Simulation summary

the reaction CF3CHO* → CF3CO* + H* on Ir(111) by harmonic transition-state theory on optB88-vdW//rev-vdW-DF2 (remark: the same calculation in rev-vdW-DF2 missed its lab check on barriers; the saddle is mainly another motion than the bond's breaking) -> 200 °C forward rate constant, log10(k/s⁻¹) 10.7, 300 °C forward rate constant, log10(k/s⁻¹) 11.0, 400 °C forward rate constant, log10(k/s⁻¹) 11.2, 300 °C reverse rate constant per site at unit coverages, log10(k/s⁻¹) 5.2, log10 of the reactive sticking coefficient at 300 °C 0.0
one Rh atom on suspended single-layer 1H-WS2 with one O substituting for S on the upper side by r²SCAN+rVV10 (remark: not checked against measurements) -> top-to-bottom penetration barrier (E_b) from the as-landed adsorbed state 4.48 eV, E_b(bottom→top) through the sheet, referenced to the landing site 4.81 eV
the reaction 2 Co(Me-amd)2(g) + 11 AlH3(N(CH3)3)(g) → Co2Al9(s) + 2 AlH2(Me-amd)(g) + 11 N(CH3)3(g) + 2 CH3CN(g) + 2 HCN(g) + 31/2 H2(g) + 2 CH4(g), Me-amd: N,N'-dimethylacetamidinate by RPBE//rev-vdW-DF2 (remark: this method missed its lab check, putting depositions too far uphill) -> ΔE_rxn (electronic) -6.83 eV, reaction free energy ΔG(T = 200 °C, p_i = 1 bar for each gas) -20.89 eV, reaction free energy ΔG(T = 300 °C, p_i = 1 bar for each gas) -23.53 eV, reaction free energy ΔG(T = 400 °C, p_i = 1 bar for each gas) -26.19 eV
gaseous SeEt2, name: diethylselenium by binary-encounter-Bethe (BEB) theory on Hartree-Fock orbitals with an ωB97M-V threshold (remark: not checked against measurements) -> total electron impact ionisation cross-section at 70 eV 15.5 Å², total electron impact ionisation cross-section at 100 eV 14.8 Å², total electron impact ionisation cross-section at 200 eV 11.4 Å², total electron impact ionisation cross-section at 500 eV 6.54 Å², total electron impact ionisation cross-section at 1000 eV 3.92 Å²
SiClCH3* → CH3* + SiCl* on Co/Si-terminated CoSi(100) by harmonic transition-state theory on rev-vdW-DF2 (remark: this method missed its lab check on barriers) -> 200 °C forward rate constant, log10(k/s⁻¹) 1.9, 300 °C forward rate constant, log10(k/s⁻¹) 3.9, 400 °C forward rate constant, log10(k/s⁻¹) 5.2, 300 °C reverse rate constant per site at unit coverages, log10(k/s⁻¹) 6.4
amorphous multicomponent oxide with In, Ga and Zn cations in a mole ratio of 1:3:6, O atom (bonded to 1 Ga and 2 Zn at 1.83 to 1.96 Å), no defects, quench #2 by LAK on r²SCAN geometries (remark: such values missed their lab check; a learned potential made the glass) -> C_Q (e²qQ/h) of ¹⁷O 3.21 MHz
dissociation of adsorbed MoH(CO)3 into adsorbed Mo(CO)3 and H on Mo(110) by optB88-vdW//rev-vdW-DF2 (remark: the same calculation in rev-vdW-DF2 missed its lab check) -> activation barrier relative to the adsorbed reactant 0.30 eV
SiMe3(OMe) adsorbed on a free monolayer of MoS2, undissociated, 0.72 molecules/nm² by HSE06-D3//r²SCAN+rVV10 (remark: not checked against measurements) -> binding energy to the surface (negative if bound) -0.63 eV
cleavage of the Si–O bond in Si(CH3)2(OH)-OH, a molecular model of low-k organosilicate glass, by aqueous HF + H3O⁺, 3 additional explicit water molecules, 1 M preassociated etchant, direct pathway without adduct formation by ωB97M-V/C-PCM//B3LYP-D4 (remark: this method missed its lab check; the change with temperature is unreliable) -> decadic logarithm of the Eyring–Polanyi rate per bond in s⁻¹ at 80 °C with the pre-formed etchant complex at 1 mol dm⁻³ 3.5
polar orthorhombic Hf0.5Zr0.5O2 whose cation sites are 12.5% Y and 6.25% Ge, with 3.12% of the O sites vacant to compensate, unstressed, one Hf13Zr13Y4Ge2O62 special quasi-random structure, single-domain, long axis labelled 1, positive 3 along the polarization relative to the fluorite parent phase by r²SCAN (remark: not checked against measurements) -> stiffness tensor element c44 62 GPa, stiffness tensor element c55 61 GPa, stiffness tensor element c66 92 GPa
the aqueous reaction HCl + Si(OH)3(OSiH3) → SiH3(OH) + SiCl(OH)3, undissociated molecules at 1 mol/L in pure water, no explicit solvent by DLPNO-CCSD(T)/CBS//B3LYP-D4 plus ωB97M-V/SMD solvation (remark: checked against only a few measurements) -> Gibbs free energy change for the reaction at 25 °C 17.4 kJ mol⁻¹
La2Si2O7 glass, reaction Si-O + H2O → Si-OH + H-O of one molecule with one Si-O bond, at one 1.6 Å bond picked as typical, with the attacked Si bonded to 4 O, and the leaving O to 1 Si and 2 La at angles of 124° and 134° to the bond, in the product by r²SCAN+rVV10 (remark: a learned potential made the glass; other bonds change too) -> Bader effective charge of the Si being attacked 3.21 e, Bader charge q(O) of the leaving atom -1.32 e, Bader charge of the oxygen from the molecule -1.53 e, partial charge (Bader) on the transferred H 0.62 e
vacancy-compensated Mn-doped ZrO2 in the antipolar Pbca structure, 3.12% Mn on cation sites, 1.56% V_O on O sites, fully relaxed Zr31MnO63 supercell, one special quasi-random structure by r²SCAN+rVV10 -> cell volume normalised by the number of cation sites 33.69 Å3, net spin magnetic moment of the simulation cell, parallel initial spins 5 Bohr magnetons
gaseous ICl⁻, doublet, anion of: iodine monochloride by ωB97X-D3(BJ) -> energy of zero-point vibrations 0.012 eV, ω_e 195 cm^-1
V_O near the m-HfO2(001)/a-SiO2 interface, 2.2 Å into the amorphous SiO2 from interface 1, total charge 0, reaction: Si-Si + H2O → Si-OH + H-Si by HSE06 (remark: one path at one site in one model; a route with other bond changes is lower; an end point may not be fully relaxed; not checked against measurements) -> TS energy referenced to the separated reactants, neutral site and gas-phase H2O 1.54 eV
aqueous cleavage of the Si-As bond of SiH2(OH)-AsH2 (a cluster model of arsenic-doped silicon) by water, microsolvated by 3 additional waters, in pure water, direct adduct-free channel by ωB97M-V/SMD//B3LYP-D4 (remark: this method missed its lab check) -> gas-phase electronic contribution to the activation free energy at 25 °C 123.5 kJ mol⁻¹, implicit solvation contribution to the free energy barrier at 25 °C -85.3 kJ mol⁻¹, ΔZPVE term in ΔG‡ (25 °C) 2.8 kJ mol⁻¹, thermal enthalpy term ΔH‡_therm of the Gibbs energy of activation at 25 °C 0.6 kJ mol⁻¹, ΔG‡ − ΔH‡ at 25 °C (entropic term, −TΔS‡) 35.5 kJ mol⁻¹